Calculated properties

DFT (r2SCAN) predicts that the (101) surface of Nb2MoRh (P4/mmm) (ending in half a plane of Mo over Nb) has a work function of 3.8 eV. DFT (r2SCAN) predicts that the (100) surface of tantalum hemicarbide (Pnma) (terminated by Ta over C) has a work function of 3.7 eV. DFT (r2SCAN) predicts that the (0001) surface of B6C (R-3m) (ending in 3 B over C) has a work function of 5.5 eV. DFT (r2SCAN) gives the (001) surface of CuZr4Si4 (C2/m) (terminated by a half-occupied layer of Cu over ZrSi) a work function of 4.0 eV. DFT (r2SCAN) predicts that the (111) surface of Heusler AlHfCu2 (Fm-3m) (terminated by a half-occupied layer of Cu over Hf) has a work function of 4.0 eV. In the lab, Ta (Im-3m) shows a work function of 4.15 eV (single crystal, (001) face). DFT (r2SCAN) predicts that the (001) surface of tetragonal tantalum (P-42_1m) (terminated by 4 Ta over 11 Ta) has a work function of 3.7 eV. DFT (r2SCAN) gives the (10-10) surface of Al3RhNb2 (P6_3/mmc) (terminated by Nb2Al over 2 Al) a work function of 3.9 eV. DFT (r2SCAN) predicts that the (10-11) surface of Co3W (P-6m2) (terminated by Co over Co and Co) has a work function of 4.8 eV. DFT (r2SCAN) gives the (100) surface of Ru4Cu3PrO12 (Im-3) (terminated by 2 O over 2 O and 4 Ru) a work function of 4.8 eV. DFT (r2SCAN) predicts that the (112) surface of europium disilicide (I4_1/amd) (terminated by Si over Eu) has a work function of 3.8 eV. DFT (r2SCAN) predicts that the (011) surface of ZnAuCa2 (Amm2) (terminated by a half-occupied layer of Ca over Zn) has a work function of 3.0 eV. DFT (r2SCAN) predicts that the (100) surface of Y2Mn2B2C (C2/m) (ending in B over Mn) has a work function of 4.3 eV. DFT (r2SCAN) gives the (11-21) surface of Al3AgSc3Si2 (P-62m) (terminated by 2 Si over 2 Sc) a work function of 4.1 eV. DFT (r2SCAN) predicts that the (110) surface of Al10Fe2Th (Cmcm) (terminated by a half-occupied layer of Al over Al) has a work function of 4.3 eV. DFT (r2SCAN) gives the (10-11) surface of CaLa2C (P-3m1) (ending in Ca over La) a work function of 2.6 eV. DFT (r2SCAN) gives the (10-10) surface of PbAgPr (P6_3mc) (terminated by AgPb over 2 Pr) a work function of 4.3 eV. DFT (r2SCAN) predicts that the (10-10) surface of Pd5Ba (P6/mmm) (terminated by Pd over 2 Pd) has a work function of 5.3 eV. DFT (r2SCAN) predicts that the (10-11) surface of AlGeP (P3m1) (terminated by Al over P) has a work function of 5.1 eV. DFT (r2SCAN) predicts that the (110) surface of AuCu3-type In3Sc (terminated by ScIn over 2 In) has a work function of 3.8 eV. DFT (r2SCAN) gives the (10-10) surface of D019 trititanium aluminide (terminated by TiAl over 2 Ti) a work function of 4.1 eV. DFT (r2SCAN) predicts that the (001) surface of LaPtGe (I41md) (ending in half a plane of La over Ge) has a work function of 2.5 eV. DFT (r2SCAN) predicts that the (110) surface of Al10Fe2Ce (Cmcm) (terminated by 2 Al over Al) has a work function of 4.4 eV. DFT (r2SCAN) predicts that the (001) surface of RhBi3O7 (C222_1) (terminated by 2 O over BiRh) has a work function of 5.1 eV. DFT (r2SCAN) predicts that the (010) surface of Sn7Gd3 (Cmmm) (terminated by 2 Sn over GdSn) has a work function of 4.3 eV.